First-principles data

Q: What does HSE give for the (110) facet of tetragonal SrSc₄Zn₅ (P4/mmm, tetragonal) (d_slab = 7.2 Å)?
A: The work function Φ is 3.61 eV.

Q: What does DFT-LDA give for La2FeCoCGe2 (Cm) (remark: doubtful: it includes the strain energy of another functional's geometry)?
A: The formation energy from the elements is -0.56 eV/atom.

Task: estimate the GGA-PBEsol result for La2YNi (P4mm).
Answer: density of states within about 0.4 eV of the Fermi energy 1.272 states/eV per atom

Task: estimate the DFT-LDA result for monoclinic Hf₂SeSTe₂ (C2/m, monoclinic) (remark: doubtful: it includes the strain energy of another functional's geometry).
Answer: alloy formation enthalpy from the P2/m parent compounds HfSTe and HfSeTe 3.294 meV per atom